Computed values

When the reaction Si-H* + MoF6 → Si-F* + MoHF5 on SiC (4H polytype, (0001) surface, one H bound to each top Si) (0.98 nm² cell) is calculated with optB88-vdW//r2SCAN+rVV10 (remark: r2SCAN+rVV10 missed its lab check on barriers; an electron probably moves on adsorption; on the hexagonally stacked one of this polytype's two terraces), the transition-state energy relative to the adsorbed state is 1.36 eV. When dicarbonyl(cyclopentadienyl)(ethyl)ruthenium adsorbed on a full inhibitor layer of bis(dimethylamino)dimethylsilane (bound by SiMe2(NMe2)2 + H* → SiC4H12N* + C2H7N; 2.1 per nm²), less one molecule per cell, on OH-terminated amorphous SiO2 (4.1 OH nm⁻²) (1.45 nm² cell) is calculated with transition-state theory on r2SCAN+rVV10 (remark: not checked against measurements; one patch of a glass that a learned potential made; the reference layer relaxed to a lower form; the slab has a lower form; with estimated vibrations), the Arrhenius Ea for molecular desorption at 250 °C is 0.66 eV, the log10 of the prefactor of molecular desorption in s⁻¹ at 250 °C is 17.9, the base-10 logarithm of the rate constant for desorption of the intact molecule in s⁻¹ at 150 °C is 10.0, the base-10 logarithm of the rate constant for desorption of the intact molecule in s⁻¹ at 250 °C is 11.6 and the base-10 logarithm of the rate constant for desorption of the intact molecule in s⁻¹ at 350 °C is 12.6. When the reaction MoO2Cl2 → MoO2Cl* + Cl* at a full inhibitor layer of butylphosphonic acid (bound by BuPO3H2 → PC4H10O3* + H*; 2.8 per nm²) on wurtzite CoO(0001) with 5.7 bridging OH per nm² (a model of cobalt's native oxide) (1.40 nm² cell) is calculated with optB88-vdW//r2SCAN+rVV10 (remark: not checked against measurements; this method nearly closes the oxide's gap), the TS energy relative to separated reactants is -0.07 eV, the transition-state energy relative to the adsorbed state is 1.18 eV, the transition-state energy difference between the inhibited and uninhibited surfaces (inhibited − uninhibited, each at its best site) is 2.21 eV and the reaction energy before product desorption, relative to the separated reactants is -0.95 eV. We ran transition-state theory on HSE06-D3(BJ)//r2SCAN+rVV10 on the reaction Mo(CO)6 → Mo(CO)5* + CO at a full inhibitor layer of trimethoxy(phenyl)silane (bound by SiPh(OMe)3 + H* → SiC8H11O2* + CH4O; 1.8 per nm²) on OH-terminated amorphous Al2O3 (7.2 OH nm⁻²) (1.11 nm² cell, gas at 10 Pa) (remark: not checked against measurements; one patch of a glass that a learned potential made; the slab has a lower form; with estimated vibrations) and found that its log10 k_fwd (k_fwd in s⁻¹, adsorbed reactant) at 250 °C is -5.9. When the reaction TiCl4 → TiCl4* (between the inhibitors) at a full inhibitor layer of bis(dimethylamino)dimethylsilane (bound by SiMe2(NMe2)2 → SiC6H17N2* + ½ H2; 1.9 per nm²) on bare Ru(0001) (1.57 nm² cell, gas at 10 Pa) is calculated with transition-state theory on r2SCAN+rVV10 (remark: not checked against measurements; from a constrained structure, not a true saddle; the adsorbed precursor is ionized, so this holds only at about one per cell; the inhibitors move aside, over an unknown barrier; the top may be a constrained point on the way into the layer; with estimated vibrations), the activation energy for reaction out of the adsorbed state from the Arrhenius equation at 250 °C is 0.02 eV, the log₁₀ of the Arrhenius prefactor for the surface reaction starting from the adsorbed state, in s⁻¹, at 250 °C is 12.1 and the log10 k_fwd (k_fwd in s⁻¹, adsorbed reactant) at 250 °C is 11.9. We ran optB88-vdW//r2SCAN+rVV10 on bis(ethylcyclopentadienyl)ruthenium adsorbed on (111) face of TiN with a complete fluorine adlayer in the bulk-continuation nitrogen sites (0.93 nm² cell) (remark: not checked against measurements) and found that its molecular adsorption energy (negative if bound) is -0.99 eV. When the reaction O-H* + MoO2(acac)2 → O-MoO2(acac)* + Hacac (MoO2(acac)2 = bis(acetylacetonato)dioxomolybdenum) on Cu2O(100) with 5.6 bridging OH/nm² (model of native copper oxide) (1.43 nm² cell, gas at 10 Pa) is calculated with transition-state theory on r2SCAN+rVV10 (remark: this method missed its lab check on sticking probabilities; a lower path may exist; a structure isn't fully relaxed; crowded by its periodic images; the saddle covers only part of the step), the log₁₀ of the net reaction rate per surface site (s⁻¹) at 150 °C, side reactions ignored is 3.9, the log₁₀ of the net reaction rate per surface site (s⁻¹) at 250 °C, side reactions ignored is 4.0, the log₁₀ of the net reaction rate per surface site (s⁻¹) at 350 °C, side reactions ignored is 3.4 and the log₁₀ of the net reaction rate per surface site (s⁻¹) at 450 °C, side reactions ignored is 2.5. When the reaction [C6H6N]* + Ta(NtBu)(NMe2)3 → NMe2* + [C6H6N]Ta(NtBu)(NMe2)2 (Ta(NtBu)(NMe2)3 = (tert-butylimido)tris(dimethylamido)tantalum) at a full inhibitor layer of aniline (bound by aniline → C6H6N* + ½ H2; 5.4 per nm²) on clean (111) facet of Cu (1.48 nm² cell, gas at 10 Pa) is calculated with transition-state theory on r2SCAN+rVV10 (remark: not checked against measurements; a surface atom is drawn up, over an unknown barrier; with estimated vibrations), the Arrhenius activation energy for product desorption into the gas phase at 250 °C is 1.34 eV, the log10 of the frequency factor for desorption of the gaseous product in s⁻¹ at 250 °C is 20.0 and the 250 °C desorption rate constant of the gaseous product, as log10(k/s⁻¹) is 7.1. We ran optB88-vdW//r2SCAN+rVV10 on the reaction O-H* + LaCp3 → O-La(C5H5)2* + CpH (LaCp3 = tris(cyclopentadienyl)lanthanum) at a full inhibitor layer of butanethiol (bound by BuSH + OH* → C4H9S* + H2O; 3.3 per nm²) on OH-terminated amorphous HfO2 (6.7 OH nm⁻²) (1.19 nm² cell) (remark: not checked against measurements; one patch of a glass that a learned potential made; the inhibitors move aside, over an unknown barrier) and found that its TS energy relative to separated reactants is 0.35 eV, its transition-state energy relative to the adsorbed state is 1.71 eV, its transition-state energy difference between the inhibited and uninhibited surfaces (inhibited − uninhibited, each at its best site) is 1.66 eV, its reaction energy before product desorption, relative to the separated reactants is -0.04 eV and its ΔE_rxn (separated reactants → separated products) is 0.19 eV. We ran rev-vdW-DF2//r2SCAN+rVV10 on the reaction Hf(NMe2)4 → Hf(NMe2)3* + NMe2* (Hf(NMe2)4 = tetrakis(dimethylamido)hafnium) at a full inhibitor layer of acetone (bound by acetone → C3H5O* + ½ H2; 4.7 per nm²) on bare W(110) (1.48 nm² cell) (remark: not checked against measurements; a structure isn't fully relaxed; from a constrained structure, not a true saddle) and found that its TS energy relative to separated reactants is 2.91 eV, its transition-state energy relative to the adsorbed state is 3.57 eV and its transition-state energy difference between the inhibited and uninhibited surfaces (inhibited − uninhibited, each at its best site) is 5.91 eV. When (2,4-dimethylpentadienyl)(ethylcyclopentadienyl)ruthenium adsorbed on model native oxide of Mo: a-MoO3, 4.1 OH nm⁻² (1.46 nm² cell) is calculated with r2SCAN+rVV10 (remark: an electron probably moves on adsorption; its electronic state is in doubt; one patch of a glass that a learned potential made; the adsorbed molecule is an ion), the closest H···O contact, H of the molecule to O of the surface is 2.23 angstrom and the net charge of the adsorbed molecule by Bader charge analysis is 0.96 e. We ran optB88-vdW//r2SCAN+rVV10 on the reaction Cl* + Hf(NMe2)4 → NMe2* + HfCl(NMe2)3 (Hf(NMe2)4 = tetrakis(dimethylamido)hafnium) on β-Si3N4(0001) terminated with 6.0 Cl/nm² and 6.0 NH/nm² (1.50 nm² cell) (remark: not checked against measurements) and found that its reaction energy before product desorption, relative to the separated reactants is -1.53 eV, its ΔE_rxn (separated reactants → separated products) is -0.81 eV and its desorption energy of the gaseous by-product is 0.72 eV. We ran transition-state theory on rev-vdW-DF2//r2SCAN+rVV10 on H2O adsorbed on a full inhibitor layer of bis(dimethylamino)dimethylsilane (bound by SiMe2(NMe2)2 → SiC4H12N* + C2H6N*; 1.3 per nm²) on bare C54-TiSi2(001) (1.57 nm² cell) (remark: r2SCAN+rVV10 missed its lab check on layers' densities and losses; the slab has a lower form) and found that its Arrhenius Ea for molecular desorption at 250 °C is 0.57 eV, its base-10 logarithm of the rate constant for desorption of the intact molecule in s⁻¹ at 150 °C is 8.9, its base-10 logarithm of the rate constant for desorption of the intact molecule in s⁻¹ at 250 °C is 10.2, its base-10 logarithm of the rate constant for desorption of the intact molecule in s⁻¹ at 350 °C is 11.1 and its base-10 logarithm of the rate constant for desorption of the intact molecule in s⁻¹ at 450 °C is 11.7. When the reaction N-H* + Si(nPr)(OMe)3 → N-Si(nPr)(OMe)2* + MeOH (Si(nPr)(OMe)3 = trimethoxy(propyl)silane) on AlN(0001), with NH2 on three in four of the top Al atoms and NH3 on the rest (1.00 nm² cell, gas at 10 Pa) is calculated with transition-state theory on optB88-vdW//r2SCAN+rVV10 (remark: r2SCAN+rVV10 missed its lab check on sticking probabilities; a higher saddle may lie on the way; an unconfirmed saddle; from a constrained structure, not a true saddle; the polar slab has an unscreened field), the activation energy for reaction out of the adsorbed state from the Arrhenius equation at 250 °C is 2.04 eV, the log10 k_fwd (k_fwd in s⁻¹, adsorbed reactant) at 250 °C is -10.7, the log10 of the backward rate constant (s⁻¹) at 250 °C is 2.5 and the log10 of the reaction probability per surface collision at 250 °C is -20.3. When the reaction Si2H6 → SiH3* + SiH3* on Ge(100)-(2×1):H with one H per dimer atom (1.28 nm² cell) is calculated with optB88-vdW//r2SCAN+rVV10 (remark: not checked against measurements), the reaction energy from the separated reactants to the adsorbed products, with the surface annealed is 0.94 eV. We ran transition-state theory on r2SCAN+rVV10 on the reaction AlCl3 → AlCl* + Cl* + Cl* (in which further bonds part too) on clean (110) facet of Mo (1.12 nm² cell, gas at 10 Pa) (remark: this method missed its lab check on sticking probabilities; other bonds change too; the saddle may be that of another motion; with estimated vibrations) and found that its log₁₀ of the net reaction rate per surface site (s⁻¹) at 150 °C, side reactions ignored is 4.3, its log₁₀ of the net reaction rate per surface site (s⁻¹) at 250 °C, side reactions ignored is 4.3, its log₁₀ of the net reaction rate per surface site (s⁻¹) at 350 °C, side reactions ignored is 4.3 and its log₁₀ of the net reaction rate per surface site (s⁻¹) at 450 °C, side reactions ignored is 4.2. When the reaction RuCp2 → Ru(C5H5)* + C5H5* (opening one of the surface's Si-Si bonds; RuCp2 = bis(cyclopentadienyl)ruthenium) on Si(100)-(2×1):Cl with one Cl per dimer atom (1.18 nm² cell, gas at 10 Pa) is calculated with transition-state theory on rev-vdW-DF2//r2SCAN+rVV10 (remark: this method missed its lab check on sticking probabilities; with estimated vibrations), the log10 k_fwd (k_fwd in s⁻¹, adsorbed reactant) at 250 °C is -22.5. We ran optB88-vdW//r2SCAN+rVV10 on the reaction MoOCl4 → MoOCl3* + Cl* on clean (111) facet of Rh (0.99 nm² cell) (remark: not checked against measurements; its electronic state is in doubt; r2SCAN+rVV10's magnetism here may be an artefact) and found that its reaction energy before product desorption, relative to the separated reactants is -3.70 eV. We ran rev-vdW-DF2//r2SCAN+rVV10 on the reaction Hf(NMe2)4 → C8H23HfN4* + H* (by C-H scission; Hf(NMe2)4 = tetrakis(dimethylamido)hafnium) at a full inhibitor layer of butanal (bound by butanal → C4H7O* + ½ H2; 6.1 per nm²) on clean (0001) facet of Co (1.47 nm² cell) (remark: not checked against measurements; a structure isn't fully relaxed; from a constrained structure, not a true saddle; the inhibitors move aside, over an unknown barrier) and found that its TS energy relative to separated reactants is 4.88 eV and its transition-state energy relative to the adsorbed state is 5.39 eV. We ran rev-vdW-DF2//r2SCAN+rVV10 on the reaction HfCp(NMe2)3 → C11H22HfN3* + H* (by C-H scission; HfCp(NMe2)3 = (cyclopentadienyl)tris(dimethylamido)hafnium) on clean (111) facet of Pt (1.07 nm² cell) (remark: r2SCAN+rVV10 missed its lab check on barriers; its electronic state is in doubt) and found that its transition-state energy relative to the adsorbed state is 0.84 eV and its TS energy relative to separated reactants is -1.74 eV. We ran rev-vdW-DF2//r2SCAN+rVV10 on the reaction Ru(EtCp)(dmpd) → C14H19Ru* + H* (by C-H scission, on the surface's metal atoms; Ru(EtCp)(dmpd) = (2,4-dimethylpentadienyl)(ethylcyclopentadienyl)ruthenium) on bare TaN(100) (cubic, distorted) (1.54 nm² cell) (remark: r2SCAN+rVV10 missed its lab check on barriers; a higher saddle may lie on the way; a structure isn't fully relaxed; its electronic state is in doubt; other bonds change too; the ideal slab's distortion is peculiar to this cell) and found that its TS energy relative to separated reactants is -1.29 eV. We ran HSE06-D3(BJ)//r2SCAN+rVV10 on the reaction O-H* + RuCp2 → O-Ru(C5H5)* + CpH (RuCp2 = bis(cyclopentadienyl)ruthenium) on hydroxylated rutile SnO2(110), with 4.7 terminal OH and 4.7 bridging OH per nm² (1.29 nm² cell) (remark: r2SCAN+rVV10 missed its lab check on barriers; other bonds change too; sensitive to the slab's thickness) and found that its TS energy relative to separated reactants is 1.16 eV.